First-principles data

- Cd4Pt2Ba (No. 136), r²SCAN geometry: LAK + Boltzmann transport with a constant mean free path (remark: the same calculation in r2SCAN missed its lab check) ordinary weak-field Hall coefficient at 295 K (negative if electron-like) (field along a) 0.955 ×10⁻¹⁰ m³/C, ordinary weak-field Hall coefficient at 295 K (negative if electron-like) (field along c) 0.244 ×10⁻¹⁰ m³/C, ordinary weak-field Hall coefficient at 295 K (negative if electron-like) (averaged over directions) 0.718 ×10⁻¹⁰ m³/C
- Cu8BaAs4 (No. 87), r²SCAN geometry: r2SCAN + Boltzmann transport with a constant relaxation time (remark: this method missed its lab check on Hall coefficients for a constant mean free path; so anisotropic that a polycrystal's value can lie far from the mean) ordinary weak-field Hall coefficient at 295 K (negative if electron-like) (field along a) 4.84 ×10⁻¹⁰ m³/C, ordinary weak-field Hall coefficient at 295 K (negative if electron-like) (field along c) 10.9 ×10⁻¹⁰ m³/C, ordinary weak-field Hall coefficient at 295 K (negative if electron-like) (averaged over directions) 6.85 ×10⁻¹⁰ m³/C
- In2Ca2SrGe (No. 63), r²SCAN geometry, a < b < c setting: r2SCAN + Boltzmann transport with a constant mean free path (remark: this method missed its lab check; so anisotropic that a polycrystal's value can lie far from the mean) ordinary weak-field Hall coefficient at 295 K (negative if electron-like) (field along a) 52.4 ×10⁻¹⁰ m³/C, ordinary weak-field Hall coefficient at 295 K (negative if electron-like) (field along b) -3.24 ×10⁻¹⁰ m³/C, ordinary weak-field Hall coefficient at 295 K (negative if electron-like) (field along c) -6.76 ×10⁻¹⁰ m³/C, ordinary weak-field Hall coefficient at 295 K (negative if electron-like) (averaged over directions) 14.1 ×10⁻¹⁰ m³/C
- Cu2ZrP2 (No. 164): r2SCAN + Boltzmann transport with electron-phonon scattering (remark: this method missed its lab check on Hall coefficients for a constant mean free path) ordinary weak-field Hall coefficient at 295 K (negative if electron-like) (field along a) -3.72 ×10⁻¹⁰ m³/C, ordinary weak-field Hall coefficient at 295 K (negative if electron-like) (field along c) 26.4 ×10⁻¹⁰ m³/C, ordinary weak-field Hall coefficient at 295 K (negative if electron-like) (averaged over directions) 6.30 ×10⁻¹⁰ m³/C, phonon-limited Hall mobility at 295 K (from the means over directions) 28 cm²/(V s)
- MoZrP (No. 189), r²SCAN geometry: HSE06 + Boltzmann transport with a constant relaxation time (remark: the same calculation in r2SCAN missed its lab check on Hall coefficients for a constant mean free path; the mean Hall coefficient's sign depends on the scattering that is assumed; so anisotropic that a polycrystal's value can lie far from the mean) ordinary weak-field Hall coefficient at 295 K (negative if electron-like) (field along a) 1.53 ×10⁻¹⁰ m³/C, ordinary weak-field Hall coefficient at 295 K (negative if electron-like) (field along c) -8.86 ×10⁻¹⁰ m³/C, ordinary weak-field Hall coefficient at 295 K (negative if electron-like) (averaged over directions) -1.94 ×10⁻¹⁰ m³/C
- Ga2Mg5 (No. 72), r²SCAN meta-GGA geometry, axes labelled b, a, c from longest to shortest: r2SCAN + Boltzmann transport with a constant relaxation time (remark: this method missed its lab check on Hall coefficients for a constant mean free path; the mean Hall coefficient's sign depends on the scattering that is assumed) ordinary weak-field Hall coefficient at 295 K (negative if electron-like) (field along a) -1.07 ×10⁻¹⁰ m³/C, ordinary weak-field Hall coefficient at 295 K (negative if electron-like) (field along b) -2.22 ×10⁻¹⁰ m³/C, ordinary weak-field Hall coefficient at 295 K (negative if electron-like) (field along c) 0.920 ×10⁻¹⁰ m³/C, ordinary weak-field Hall coefficient at 295 K (negative if electron-like) (averaged over directions) -0.791 ×10⁻¹⁰ m³/C
- AuCd3 (P63cm), r2SCAN structure: r2SCAN+SOC + Boltzmann transport with a constant mean free path (remark: the same calculation in r2SCAN missed its lab check) ordinary weak-field Hall coefficient at 295 K (negative if electron-like) (field along a) 2.54 ×10⁻¹⁰ m³/C, ordinary weak-field Hall coefficient at 295 K (negative if electron-like) (field along c) -1.54 ×10⁻¹⁰ m³/C, ordinary weak-field Hall coefficient at 295 K (negative if electron-like) (averaged over directions) 1.18 ×10⁻¹⁰ m³/C
- Ga3Rh (No. 63), lattice constants a < c < b: r2SCAN + Boltzmann transport with electron-phonon scattering (remark: this method missed its lab check on Hall coefficients for a constant mean free path) ordinary weak-field Hall coefficient at 295 K (negative if electron-like) (field along a) 5.75 ×10⁻¹⁰ m³/C, ordinary weak-field Hall coefficient at 295 K (negative if electron-like) (field along b) 4.20 ×10⁻¹⁰ m³/C, ordinary weak-field Hall coefficient at 295 K (negative if electron-like) (field along c) 3.05 ×10⁻¹⁰ m³/C, ordinary weak-field Hall coefficient at 295 K (negative if electron-like) (averaged over directions) 4.33 ×10⁻¹⁰ m³/C, phonon-limited Hall mobility at 295 K (from the means over directions) 13 cm²/(V s)